Simulation summary

r2SCAN+rVV10 predicts that the reaction Sn-O + H2O → Sn-OH + H-O of one molecule with one Sn-O bond in ZnSnO<sub>3</sub> (amorphous) (one site chosen for a low-lying TS, bond length 2.15 Å, attacked Sn neighbors: 6 O, leaving O neighbors: 2 Sn + 1 Zn, angles to the bond: 102°, 103°) (remark: barely checked against measurements; a learned potential made the glass; other bonds change too; probably about 0.2 eV too low, to judge by coupled cluster on molecules; the search is unsure in glasses with a metal; the attacked bond doesn't fully break) has a transition state energy E<sub>TS</sub> (referenced to the free gas and pristine glass) of 0.23 eV and an activation barrier ΔE‡ referenced to the molecule's most stable precursor state at the bond of 0.76 eV.

PBE0-D3(BJ) on r2SCAN+rVV10 geometries gives the reaction Si-O + NH3 → Si-NH2 + H-O of one molecule with one Si-O bond in amorphous TiSi2O6 (lowest found in a search over such bonds) (remark: barely checked against measurements; a learned potential made the glass; probably about 0.2 eV too low, to judge by coupled cluster on molecules; the search is unsure in glasses with a metal) a transition state energy E<sub>TS</sub> (referenced to the free gas and pristine glass) of -0.18 eV.

r2SCAN+rVV10 gives the reaction Ge-Ge + H2O → Ge-OH + H-Ge of one molecule with one Ge-Ge bond in GeSe (amorphous) (at one 2.59 Å Ge–Ge bond chosen for both a low-energy transition state and a low-energy product, with the attacked Ge bonded to 2 Se and 1 Ge and the leaving Ge bonded to 3 Se and 1 Ge at 107°, 116° and 122° to the bond) (remark: barely checked against measurements; a learned potential made the glass; probably about 0.2 eV too low, to judge by coupled cluster on molecules; the highest of 2 saddles) a transition state energy E<sub>TS</sub> (referenced to the free gas and pristine glass) of 0.41 eV and an activation barrier ΔE‡ referenced to the molecule's most stable precursor state at the bond of 0.48 eV.

rev-vdW-DF2 on r2SCAN+rVV10 geometries predicts that the reaction Si-N + HCl → Si-Cl + H-N of one molecule with one Si-N bond in Si<sub>4</sub>O<sub>5</sub>N<sub>2</sub> (amorphous) (lowest value found among bonds of this type) (remark: barely checked against measurements; a learned potential made the glass; probably about 0.2 eV too low, to judge by coupled cluster on molecules; the attacked bond doesn't fully break) has a transition state energy E<sub>TS</sub> (referenced to the free gas and pristine glass) of -0.34 eV.

r2SCAN on r2SCAN+rVV10 geometries gives the reaction Si-O + HBr → Si-Br + H-O of one molecule with one Si-O bond in FSG (SiOF) with 7 at.% F (modeled as Si<sub>36</sub>F<sub>8</sub>O<sub>68</sub>) (one bond picked for low TS energy, r = 1.62 Å, attacked Si coordination: 1 F + 3 O, leaving O coordination: 2 Si, angle at leaving atom: 122°) (remark: barely checked against measurements; the glass is a bond-switching model; probably about 0.2 eV too low, to judge by coupled cluster on molecules; the attacked bond doesn't fully break) a transition state energy E<sub>TS</sub> (referenced to the free gas and pristine glass) of 1.28 eV and an activation barrier ΔE‡ referenced to the molecule's most stable precursor state at the bond of 0.93 eV.

rev-vdW-DF2 on r2SCAN+rVV10 geometries predicts that the reaction S-S + HCl → S-Cl + H-S of one molecule with one S-S bond in GeS<sub>2</sub> (amorphous) (at one 2.06 Å bond picked for a low product, with the attacked S bonded to 1 S and 1 Ge, and the leaving S to 1 S and 1 Ge at an angle of 114° to the bond) (remark: barely checked against measurements; a learned potential made the glass; probably about 0.2 eV too low, to judge by coupled cluster on molecules) has a transition state energy E<sub>TS</sub> (referenced to the free gas and pristine glass) of 1.41 eV and an activation barrier ΔE‡ referenced to the molecule's most stable precursor state at the bond of 1.88 eV.

PBE0-D3(BJ) on r2SCAN+rVV10 geometries gives the reaction Ti-O + CH3OH → Ti-OCH3 + H-O of one molecule with one Ti-O bond in TiO<sub>2</sub> (amorphous) (lowest value found among bonds of this type) (remark: barely checked against measurements; a learned potential made the glass; probably about 0.2 eV too low, to judge by coupled cluster on molecules; the search is unsure in glasses with a metal; the molecule may have easier ways to react; the attacked bond doesn't fully break) a transition state energy E<sub>TS</sub> (referenced to the free gas and pristine glass) of 0.11 eV.

r2SCAN on r2SCAN+rVV10 geometries predicts that the reaction Si-O + CH3OH → Si-OCH3 + H-O of one molecule with one Si-O bond in organosilicate glass (SiCOH) with one methyl group to three Si (modelled as Si30C10O55H30) (at one 1.6 Å bond picked as typical, with the attacked Si bonded to 4 O, and the leaving O to 2 Si at an angle of 147° to the bond) (remark: barely checked against measurements; the glass is a bond-switching model; probably about 0.2 eV too low, to judge by coupled cluster on molecules; leaves out any barrier to the bond's final parting) has a transition state energy E<sub>TS</sub> (referenced to the free gas and pristine glass) of 2.02 eV and an activation barrier ΔE‡ referenced to the molecule's most stable precursor state at the bond of 2.07 eV.

PBE0-D3(BJ) on r2SCAN+rVV10 geometries gives the reaction B-C + HBr → B-Br + H-C of one molecule with one B-C bond in amorphous SiBCN with 8% H (modelled as Si28B24N54C8H10) (at one 1.61 Å bond picked for a low transition state and for a low product, with the attacked B bonded to 2 N and 1 C, and the leaving C to 4 B at angles of 109°, 111° and 118° to the bond) (remark: barely checked against measurements; the glass is a bond-switching model; this glass's gap and easiest reactions may be those of defects; probably about 0.2 eV too low, to judge by coupled cluster on molecules) a transition state energy E<sub>TS</sub> (referenced to the free gas and pristine glass) of 1.26 eV and an activation barrier ΔE‡ referenced to the molecule's most stable precursor state at the bond of 2.03 eV.

PBE0-D3(BJ) on r2SCAN+rVV10 geometries predicts that the reaction Al-O + HF → Al-F + H-O of one molecule with one Al-O bond in MgAl<sub>2</sub>O<sub>4</sub> (amorphous) (lowest value found among bonds of this type) (remark: barely checked against measurements; a learned potential made the glass; probably about 0.2 eV too low, to judge by coupled cluster on molecules; the search is unsure in glasses with a metal; the molecule may have easier ways to react; the attacked bond doesn't fully break; a higher saddle may lie on the way) has a transition state energy E<sub>TS</sub> (referenced to the free gas and pristine glass) of -0.37 eV.

PBE0-D3(BJ) on r2SCAN+rVV10 geometries predicts that the reaction Y-O + NH3 → Y-NH2 + H-O of one molecule with one Y-O bond in Y<sub>2</sub>O<sub>3</sub> (amorphous) (mean value for 3 representative bonds) (remark: barely checked against measurements; a learned potential made the glass; probably about 0.2 eV too low, to judge by coupled cluster on molecules; the search is unsure in glasses with a metal; many such bonds gave no path; at some sites the attacked bond doesn't fully break; at some sites it includes a lasting rearrangement of the glass) has a transition state energy E<sub>TS</sub> (referenced to the free gas and pristine glass) of 1.54 eV.

r2SCAN on r2SCAN+rVV10 geometries predicts that the reaction Si-O + NH3 → Si-NH2 + H-O of one molecule with one Si-O bond in Si<sub>44</sub>O<sub>66</sub> model of amorphous SiOₓ with x = 1.5 (one site picked for a low-lying product, d(Si–O) = 1.63 Å, ∠Si–O–Si = 153°, attacked Si bound to 4 O, leaving O to 2 Si) (remark: barely checked against measurements; the glass is a bond-switching model; probably about 0.2 eV too low, to judge by coupled cluster on molecules) has a transition state energy E<sub>TS</sub> (referenced to the free gas and pristine glass) of 1.07 eV and an activation barrier ΔE‡ referenced to the molecule's most stable precursor state at the bond of 1.23 eV.

rev-vdW-DF2 on r2SCAN+rVV10 geometries predicts that the reaction B-O + HBr → B-Br + H-O of one molecule with one B-O bond in borophosphosilicate glass with three B and two P to 14 Si (modelled as Si28B6P4O75) (at one 1.38 Å bond picked for a low transition state, with the attacked B bonded to 3 O, and the leaving O to 1 B and 1 Si at an angle of 127° to the bond) (remark: barely checked against measurements; the glass is a bond-switching model; probably about 0.2 eV too low, to judge by coupled cluster on molecules) has a transition state energy E<sub>TS</sub> (referenced to the free gas and pristine glass) of 0.72 eV and an activation barrier ΔE‡ referenced to the molecule's most stable precursor state at the bond of 1.16 eV.

rev-vdW-DF2 on r2SCAN+rVV10 geometries gives the reaction Si-N + CH3OH → Si-OCH3 + H-N of one molecule with one Si-N bond in amorphous SiOCN containing 11 atomic percent hydrogen (modeled as Si<sub>40</sub>O<sub>40</sub>N<sub>18</sub>C<sub>10</sub>H<sub>14</sub>) (one typical site, r(Si–N) = 1.72 Å, CN of attacked Si = 2 O + 2 N, CN of leaving N = 3 Si, θ(Si–N–Si) = 122°, 127° from the reacting bond) (remark: barely checked against measurements; the glass is a bond-switching model; other bonds change too; probably about 0.2 eV too low, to judge by coupled cluster on molecules; the attacked bond doesn't fully break) a transition state energy E<sub>TS</sub> (referenced to the free gas and pristine glass) of 2.40 eV and an activation barrier ΔE‡ referenced to the molecule's most stable precursor state at the bond of 2.47 eV.

r2SCAN+rVV10 gives the reaction Si-OH + H2S → Si-SH + H2O of one molecule with one Si-OH bond in a-SiO<sub>2</sub> with OH:Si = 1:6 (Si<sub>36</sub>O<sub>75</sub>H<sub>6</sub> cell) (cleavage of one 1.61 Å bond chosen for a low-lying transition state, between an attacked Si bonded to 4 O and a leaving O bonded to 1 H and 1 Si with a bond angle of 119°) (remark: barely checked against measurements; the glass is a bond-switching model; probably about 0.2 eV too low, to judge by coupled cluster on molecules; the highest of 2 saddles) a transition state energy E<sub>TS</sub> (referenced to the free gas and pristine glass) of 1.24 eV and an activation barrier ΔE‡ referenced to the molecule's most stable precursor state at the bond of 1.71 eV.

rev-vdW-DF2 on r2SCAN+rVV10 geometries gives the reaction Si-O + CH3OH → Si-OCH3 + H-O of one molecule with one Si-O bond in porous OSG low-k dielectric (SiCOH) with Si:CH3 = 3:2 (represented by Si<sub>27</sub>C<sub>18</sub>O<sub>45</sub>H<sub>54</sub>) (lowest value found among bonds of this type) (remark: barely checked against measurements; the glass is a bond-switching model; probably about 0.2 eV too low, to judge by coupled cluster on molecules) a transition state energy E<sub>TS</sub> (referenced to the free gas and pristine glass) of 0.69 eV.

rev-vdW-DF2 on r2SCAN+rVV10 geometries gives the reaction Si-O + CH3OH → Si-OCH3 + H-O of one molecule with one Si-O bond in a-SiOC (9 at.% C, H-free, Si<sub>42</sub>C<sub>10</sub>O<sub>64</sub> supercell) (representative scissile bond of 1.67 Å, attacked Si center bearing 3 O and 1 C, departing O 2-fold coordinated by Si with a bond angle of 131°) (remark: barely checked against measurements; the glass is a bond-switching model; probably about 0.2 eV too low, to judge by coupled cluster on molecules) a transition state energy E<sub>TS</sub> (referenced to the free gas and pristine glass) of 2.08 eV.

ωB97M-V//r2SCAN+rVV10 predicts that the reaction O-H* + WF6 → O-WF5* + HF (first ligand exchange) on AlN (10-10) surface, OH:Al = 1:1 and H:N = 1:1 in the top layer, OH on Al and H on N (periodic surface cell, 0.93 nm²) (remark: r2SCAN+rVV10 missed its lab check on barriers) has an apparent activation energy (TS relative to the separated reactants) of -0.78 eV and an activation energy of the reverse reaction starting from the adsorbed products of 0.42 eV.